Calculated properties

1. Fe at the Mo/SiO2 coincidence phase boundary, (110) plane of Mo against the O-terminated (0001) plane of α-quartz SiO2, on the highest-compression Mo site, 1 solute per 1.19 nm², 17:6 surface-cell ratio, 4.7° in-plane rotation, SiO2 under -0.9% and -4.3% strain: r²SCAN (remark: not checked against measurements; an idealized interface, with no sites tried inside the SiO2; the partner has distorted) solute binding energy relative to a substitutional site in bulk Mo, negative if bound -0.12 eV
2. gold at the Σ7 (321)[-111] symmetric tilt grain boundary in body-centered cubic molybdenum, solute swapped for a Mo atom 2.0 Å from the plane of the boundary, one per 0.93 nm² of boundary area: r²SCAN (remark: this method missed its lab check) solute binding energy relative to a substitutional site in bulk Mo, negative if bound -0.75 eV
3. Ni-decorated Mo(110)–bcc Ta(110) coincidence interface, substitutional solute, most open Mo site, 0.63 nm² of interface per solute atom, 9:8 commensurate surface cells, in-plane rotation 19.5°, tantalum strained 1.1% and 1.1%: r²SCAN (remark: not checked against measurements; an idealized interface, with no sites tried inside the Ta; an atom of the conductor has entered the other material) solute binding energy relative to a substitutional site in bulk Mo, negative if bound -1.29 eV
4. Mn segregated to the coincidence interface between Mo(110) and Ru(0001), substitutional solute, most open Mo site, 1.05 nm² of interface per solute atom, 15:16 commensurate surface cells, in-plane rotation 24.7°, ruthenium strained 3% and 0.9%: r²SCAN (remark: not checked against measurements; an idealized interface, with no sites tried inside the Ru) solute binding energy relative to a substitutional site in bulk Mo, negative if bound -0.22 eV